Calculated properties

r2SCAN predicts that NpCoGa₇ (P4mm) has a crystallographic density Dx of 8.01 g/cm³, an E_hull (compound itself excluded from the hull) of 96 meV/atom, a cohesive energy per atom of 3.43 eV per atom and a N(EF) of 0.42 per eV per atom. PBE predicts that TiTaOs₂ (P4/mmm) has a crystallographic density Dx of 16.32 g/cm³, an E_hull (compound itself excluded from the hull) of 10 meV/atom, a cohesive energy per atom of 8.03 eV per atom and a N(EF) of 0.64 per eV per atom. r²SCAN+U gives K2NiPdF6 (P4/mmm) a crystallographic density Dx of 4.16 g/cm³ and an E_hull (compound itself excluded from the hull) of 18 meV/atom. r²SCAN+U+rVV10 predicts that Fe₂CrBr₆ (Pnnm) has a crystallographic density Dx of 4.68 g/cm³ and an E_hull (compound itself excluded from the hull) of 51 meV/atom. r2SCAN gives KAlICl₃ (Pna2₁) a crystallographic density Dx of 2.41 g/cm³ and a cohesive energy per atom of 3.39 eV per atom. r²SCAN+D4 gives PBrF₄ (Cmcm) a crystallographic density Dx of 2.83 g/cm³ and an E_hull (compound itself excluded from the hull) of 40 meV/atom. r2SCAN predicts that Pt12Si5 (I4/m) has a crystallographic density Dx of 16.42 g/cm³, an E_hull (compound itself excluded from the hull) of 97 meV/atom, a cohesive energy per atom of 5.96 eV per atom and a N(EF) of 0.36 per eV per atom. Experimentally, Pt12Si5 (I4/m) has a density of 16.11 g/cm³ (β, Ni12P5 type). r²SCAN+D4 gives Ti₂NbBr₆ (P1̄) (nonmagnetic calculation) a crystallographic density Dx of 4.77 g/cm³.